{"compound": "Hf2TaNbSiGe", "space_group": "C2/c", "method": "OFR2", "remark": "doubtful: it includes the strain energy of another functional's geometry", "formation energy referenced to the Immm phases of Hf2TaNbGe2 and Hf2TaNbSi2 [meV atom⁻¹]": 0.187}